crystal  space group  case  theory  remark  surface formation energy [J/m²]
V6NiGa  Pm-3  (221) surface  r2SCAN  -  2.58
orthorhombic Hf3Se4  Cmmm  (2 0 1) surface  r2SCAN  perhaps lowered by a distortion  0.48
cubic Si3Y4  I-43d  (3 1 0) surface  r2SCAN  -  1.37
orthorhombic Rb5Se4Tl  Pmmn  (0 1 0) surface  r2SCAN+rVV10  -  0.29
cubic AgBiMg  F-43m  (1 1 0) surface  r2SCAN+rVV10  -  0.72
half-Heusler BiNiY  F-43m  (1 1 0) surface, nonmagnetic calculation  PBEsol  -  1.28
tetragonal Ga2MgN4Sn  I-42m  (1 1 1) surface  r2SCAN  may be polar  1.89
chalcopyrite GeSb2Zn  -  (1 0 0) surface  r2SCAN  -  0.63
tetragonal Ga2GeSe  I-42d  (1 0 2) surface  r2SCAN+rVV10  -  0.81
monoclinic LiO2Y  P21/c  (1 0 -1) surface  r2SCAN  -  0.82
Ba2BiTaO6  C2/m  (111) surface  r2SCAN  -  0.56
tetragonal GeRh3  I4/mcm  (2 1 1) surface  r2SCAN  -  2.05